Compound & System & Method & Remark & Result \\
\hline
coincidence interface of Al3Sc(111) with Ti-terminated TiN(111) & 1:4 heterointerface supercell, azimuthal angle 0°, misfit strain of -3.4% and -3.4% accommodated in TiN & PBEsol & the same calculation in r2SCAN missed its lab check; an idealized interface; the partner is strained, as a thick film wouldn't be; its electronic or magnetic state is unsure & work of adhesion 4.09 J/m2 \\
hcp-Ru(0001)/CsCl-type-RuAl(110) interface & layers bottom-up, 10:5 surface cells, max. strain 2.5%, close-packed directions parallel & r2SCAN & this method missed its lab check; an idealized interface; it has moments that may be an artifact & work of adhesion between lower Ru and upper RuAl 4.64 J/m2 \\
bcc Mo(110) / P63/mmc Al3Ir(11-20) junction & layers bottom-up, 9:1 surface cells, max. strain 2.8%, close-packed directions parallel & PBEsol & the same calculation in r2SCAN missed its lab check; an idealized interface & work of adhesion between lower Mo and upper Al$_{3}$Ir 4.25 J/m2 \\
the hcp Ru(0001) / C11b Re2Al(103) junction & listed from the bottom up, matched at 18:6 surface cells, strained by up to 2.8%, close-packed rows parallel & RPBE & the same calculation in r2SCAN missed its lab check; an idealized interface; a lower structure may exist & work of adhesion between lower Ru and upper Re$_{2}$Al 4.41 J/m2 \\
coincidence interface of Mo(110) with N-terminated WC-type TaN(0001) & 15:14 heterointerface supercell, azimuthal angle 0.4°, misfit strain of 1.4% and -0.7% accommodated in TaN & r²SCAN+rVV10 & the same calculation in r2SCAN missed its lab check; an idealized interface; its electronic or magnetic state is unsure; the parted face is only metastable & work of adhesion 6.03 J/m2; work of separation, with each side retaining its own interfacial atoms 6.50 J/m2 \\
heterostructure of two (110)-oriented body-centered cubic tungsten leads separated by 4 atomic planes of (001)-oriented TiN in the rock-salt structure & lowest layer named first, shared in-plane supercell holding 15:12:15 surface cells, peak strain 2.2%, angle between close-packed rows across the lower interface 8°, across the upper 8° & RPBE & the same calculation in r2SCAN missed its lab check; an idealized interface & work of adhesion W$_{ad}$ of the interface between TiN and the top W layer 1.83 J/m2 \\
the hcp Ru(0001) / D513 Cu2Al3(11-20) junction & listed from the bottom up, matched at 11:2 surface cells, strained by up to 2%, each crystal's close-packed rows turned from the last one's by 1° & r2SCAN & this method missed its lab check; an idealized interface & work of adhesion between lower Ru and upper Cu$_{2}$Al$_{3}$ 3.81 J/m2 \\
Ta(110)/Rh(111) bcc/fcc interface & stack given from the bottom upwards, 9:11 matched surface cells, coherency strain up to 0.3%, azimuthal misorientation 5° between successive crystals' close-packed rows & PBEsol & the same calculation in r2SCAN missed its lab check; an idealized interface & work of adhesion between bottom Ta and top Rh 5.72 J/m2 \\
coincidence interface of Ru(0001) with β-Si3N4(0001) & 25:3 heterointerface supercell, azimuthal angle 30°, misfit strain of 2.6% and 2.6% accommodated in Si$_{3}$N$_{4}$ & PBEsol & the same calculation in r2SCAN missed its lab check; an idealized interface & work of adhesion 2.83 J/m2 \\
coincidence interface of Pnma NiSi(010) with two sheets of graphene & supercell with 4:21 surface unit cells, rotation angle 12.6°, in-plane strains in graphene of 2.4% and 1% & RPBE+D4 & the same calculation in r2SCAN missed its lab check; an idealized interface; a lower structure may exist & work of adhesion 0.42 J/m2; work of separation, with each side retaining its own interfacial atoms 0.44 J/m2 \\
Al-terminated θ-CuAl2(110) / 4 atomic planes of bcc Ta(110) / Al-terminated θ-CuAl2(110) junction & lowest layer named first, shared in-plane supercell holding 4:10:4 surface cells, peak strain 1.8%, angle between close-packed rows across the lower interface 3°, across the upper 3° & r2SCAN & this method missed its lab check; an idealized interface; a layer is distorted or partly rebuilt; a lower structure may exist & W$_{a}$(Ta/top CuAl$_{2}$) 3.22 J/m2 \\
CsCl-type RuAl(110) / MnP-type NiSi(010) junction & stack given from the bottom upwards, 9:4 matched surface cells, coherency strain up to 2%, azimuthal misorientation 9° between successive crystals' close-packed rows & PBEsol & the same calculation in r2SCAN missed its lab check; an idealized interface; a lower structure may exist & work of adhesion W$_{ad}$ of the RuAl (lower)/NiSi (upper) interface 4.37 J/m2 \\